According to PBE+U, MgZnTe2 [P3m1] has a calculated band gap of 1.55 eV.

According to DFT-PBEsol, Ta4Nb2C3N3 [P-62m] (1 + 1 superlattice) has a N(E) within ~0.4 eV of EF of 0.490 states/eV per atom.